Task: estimate the r²SCAN+rVV10 result for NaRh2AgBi2 in P-3m1.
Answer: ΔH$_{f}$ -0.1 eV per atom

Task: estimate the r2SCAN result for Pt$_{4}$Sr$_{2}$As$_{3}$ in I-4m2.
Answer: ΔH$_{f}$ -0.9 eV per atom

Q: What does r2SCAN give for LaMgTl in P-62m?
A: The ΔH$_{f}$ is -0.5 eV per atom.

Task: estimate the r2SCAN result for Na3LuF6 in P-1.
Answer: ΔH$_{f}$ -3.5 eV per atom

Q: What does PBEsol give for PtLu in Cmcm?
A: The ΔH$_{f}$ is -1.2 eV per atom.
In the lab, PtLu (Pnma) shows a formation enthalpy of -236.8 kJ/mol, or -1.227 eV/atom (298 K, high temperature calorimetry).

Q: What does r2SCAN give for Au$_{2}$BaO$_{4}$ in Cmmm?
A: The ΔH$_{f}$ is -1.1 eV per atom.

Q: What does r²SCAN+rVV10 give for InTlSe$_{2}$ in P6$_{3}$/mmc?
A: The ΔH$_{f}$ is -0.6 eV per atom.

Q: What does r2SCAN give for Ga$_{4}$Ti$_{2}$Zr in I4/mmm?
A: The ΔH$_{f}$ is -0.6 eV per atom.